{"formula": "monoclinic Pt5Ag7", "sg": "Pm, no. 6", "xc": "r²SCAN+D4", "ΔE_f [eV per atom]": -0.04}
{"formula": "Sr3Ag4Ga4", "sg": "Immm", "xc": "r²SCAN", "ΔE_f [eV per atom]": -0.37}
{"formula": "trigonal Mg2ZnO3", "sg": "P-3m1, no. 164", "xc": "r²SCAN+rVV10", "ΔE_f [eV per atom]": -2.55}
{"formula": "rhombohedral Sn5SbTe4", "sg": "R-3m, no. 166", "xc": "r²SCAN+rVV10", "ΔE_f [eV per atom]": -0.22}
{"formula": "tetragonal tin monophosphide (SnP)", "sg": "I4mm, no. 107", "xc": "r²SCAN+rVV10", "ΔE_f [eV per atom]": -0.05}
{"formula": "monoclinic HfSbTe", "sg": "C2/m, no. 12", "xc": "r²SCAN", "ΔE_f [eV per atom]": -0.71}
{"formula": "Ti3Sn7O20", "sg": "Cmmm", "xc": "r²SCAN", "ΔE_f [eV per atom]": -2.28}
{"formula": "Cu6FeSnS8", "sg": "F-43m", "xc": "r²SCAN", "ΔE_f [eV per atom]": -0.41}
{"formula": "tetragonal ZrTe4", "sg": "P4/mcc, no. 124", "xc": "HSE06", "ΔE_f [eV per atom]": -0.68}
{"formula": "tetragonal LiTlSe", "sg": "P4/nmm, no. 129", "xc": "r²SCAN+rVV10", "ΔE_f [eV per atom]": -0.89}
{"formula": "monoclinic AgCd5", "sg": "Cm, no. 8", "xc": "r²SCAN", "ΔE_f [eV per atom]": -0.03}
{"formula": "tetragonal Sr3Rh2O7", "sg": "I4/mmm, no. 139", "xc": "r²SCAN", "ΔE_f [eV per atom]": -2.03}
{"formula": "orthorhombic scandium sesquisulfide (Sc2S3)", "sg": "Fddd, no. 70", "xc": "r²SCAN", "ΔE_f [eV per atom]": -2.20, "expt.": "formation enthalpy -1171.5 kJ/mol (298 K)"}
{"formula": "orthorhombic Al4SiO7", "sg": "Pmn21, no. 31", "xc": "r²SCAN", "ΔE_f [eV per atom]": -2.84}
{"formula": "tetragonal Ni5SnSe2", "sg": "I4/mmm, no. 139", "xc": "r²SCAN", "ΔE_f [eV per atom]": -0.28}
{"formula": "monoclinic AgCuCdSiSe4", "sg": "Pc, no. 7", "xc": "r²SCAN", "ΔE_f [eV per atom]": -0.46}
{"formula": "hexagonal K6CdTe4", "sg": "P63mc, no. 186", "xc": "r²SCAN+rVV10", "ΔE_f [eV per atom]": -1.15}
{"formula": "triclinic tetravanadium heptoxide (V4O7)", "sg": "P-1, no. 2", "xc": "r²SCAN", "ΔE_f [eV per atom]": -2.69, "expt.": "formation enthalpy -631 kcal/mol (298 K)"}
{"formula": "Zr2Ti2N3", "sg": "C2/m", "xc": "r²SCAN", "ΔE_f [eV per atom]": -1.76}
{"formula": "orthorhombic Cs2PaF6", "sg": "Cmcm, no. 63", "xc": "r²SCAN", "ΔE_f [eV per atom]": -3.71}
{"formula": "tetragonal Ti3Si", "sg": "P42/n, no. 86", "xc": "r²SCAN", "ΔE_f [eV per atom]": -0.53}
{"formula": "tetragonal SrCdBi2", "sg": "I4/mmm, no. 139", "xc": "r²SCAN", "ΔE_f [eV per atom]": -0.58}
{"formula": "orthorhombic strontium indate (SrIn2O4)", "sg": "Pnma, no. 62", "xc": "r²SCAN", "ΔE_f [eV per atom]": -2.24}
{"formula": "monoclinic Y2SnTe4", "sg": "C2/m, no. 12", "xc": "r²SCAN+rVV10", "ΔE_f [eV per atom]": -1.23}